DFT results

Formula  Space group  System  Functional  Remark  Result
trigonal SrMgAg₂In₂  P3̄m1  (0001) in-plane biaxial strain of -0.5%  PET-OMat-S (machine-learned potential)  -  strain energy per atom 0.465 meV atom⁻¹; average of the two in-plane principal stresses (tension taken as positive) -0.542 GPa
tetragonal MnIr₄CuGe₂  P4/mmm  -  PET-OMat-S (machine-learned potential)  not the ground state  G_Hill 28.94 GPa; VRH Young's modulus 83.16 GPa; elastic constant C11 305.3 GPa; elastic constant C12 146.6 GPa; elastic constant C13 203.9 GPa; elastic constant C33 250.3 GPa